Rh2Pt2Zn (C2/m) was studied in r2SCAN, where its CIELAB lightness L* equals 88, its a* coordinate in CIELAB color space equals 0.00, its b* equals 2 and its CIELAB chroma C* equals 2.
Ni9PtGe2 (P4/mmm) was studied in r2SCAN, where its CIELAB lightness L* equals 85, its a* coordinate in CIELAB color space equals 0.00, its b* equals 4 and its CIELAB chroma C* equals 4.